DFT results

* CrMgN2 [P63/mmc], spin polarization neglected: DFT-r2SCAN mass density 5.07 g/cm³, cohesive energy 4.50 eV/atom
* K3Nb3O12B2 [P31m]: DFT-PBE mass density 3.70 g/cm³, energy above the lowest-energy combination of other phases -14 meV/atom, cohesive energy 6.21 eV/atom
* IrLaCsO6 [F-43m]: DFT-PBE mass density 5.83 g/cm³, energy above the lowest-energy combination of other phases 93 meV/atom, cohesive energy 4.90 eV/atom, DOS at the Fermi level 0.61 per eV per atom
* RhHfSi [Pnma]: DFT-PBE mass density 10.79 g/cm³, energy above the lowest-energy combination of other phases -105 meV/atom, cohesive energy 6.62 eV/atom, DOS at the Fermi level 0.72 per eV per atom
* Ca2TlI5 [Cc]: DFT-PBE mass density 4.24 g/cm³, energy above the lowest-energy combination of other phases 45 meV/atom, cohesive energy 2.91 eV/atom
* YLu2B6 [P6/mmm]: DFT-r2SCAN mass density 8.12 g/cm³, energy above the lowest-energy combination of other phases 2 meV/atom, cohesive energy 6.27 eV/atom, DOS at the Fermi level 0.27 per eV per atom
* MnLi2Si [P4/nmm]: DFT-r2SCAN mass density 2.90 g/cm³, cohesive energy 3.07 eV/atom
* RbCeSe2 [R-3m]: r²SCAN+rVV10 mass density 4.84 g/cm³, cohesive energy 4.66 eV/atom
* PtRbCsP2 [Cmcm]: DFT-r2SCAN mass density 5.08 g/cm³, energy above the lowest-energy combination of other phases 13 meV/atom, cohesive energy 3.43 eV/atom
* Tm2Te3 [Fddd]: r²SCAN+rVV10 mass density 7.25 g/cm³, energy above the lowest-energy combination of other phases -73 meV/atom
* MnNiSi [P-62m]: r²SCAN+rVV10 mass density 6.56 g/cm³, energy above the lowest-energy combination of other phases 7 meV/atom, cohesive energy 4.93 eV/atom, DOS at the Fermi level 0.23 per eV per atom
* CsNbN2 [Fd-3m]: DFT-r2SCAN mass density 4.79 g/cm³, cohesive energy 5.18 eV/atom
* MgLi2SiO4 [I-4]: DFT-PBEsol mass density 2.62 g/cm³
* Nb3CaO6 [Immm]: DFT-r2SCAN mass density 5.65 g/cm³, energy above the lowest-energy combination of other phases 12 meV/atom, cohesive energy 6.72 eV/atom
* AgCs3O [P63/mmc]: DFT-r2SCAN mass density 4.27 g/cm³, energy above the lowest-energy combination of other phases 28 meV/atom, cohesive energy 2.23 eV/atom
* Nb9Se [C2/m]: r²SCAN+rVV10 mass density 8.52 g/cm³, energy above the lowest-energy combination of other phases 50 meV/atom, cohesive energy 6.51 eV/atom, DOS at the Fermi level 0.90 per eV per atom